DFT results

rutile SnO2 (space group P42/mnm, No. 136), Ga_{Sn} center, charge -1, atom: Sn with 6 O at 2.05 to 2.09 Å, 3.1 Å from the defect by HSE06 ΔSCF on r²SCAN geometries (remark: such values missed their lab check, which had only other elements) => Sn 3d core-level shift relative to the perfect crystal -0.45 eV